According to HSE06+D3(BJ), a two-dimensional crystal of VPt2S3Se3 in #8 (layer count 1) (remark: doubtful: this k-mesh is coarse for a metal) has an electron affinity of 4.67 eV.
According to MGGAC, V substituting for Ta (site 2 of 2) in Ta2NbWS8 in P3m1 (1 in 6) has a density of states within about 0.4 eV of the Fermi level of 0.400 states/eV per atom, a spin polarisation near the Fermi level of -6.02 %, a net spin moment of the cell of 2.833 μB and a largest spin moment on one atom of 1.707 μB.
At the sX-LDA level, a (100) slab of Li2AgAsS4 in #121 (11.1 Å thick film) shows an electron affinity of 4.55 eV.
According to r2SCAN, Ca2LuSbO6 in #148 has a computed band gap of 4.42 eV.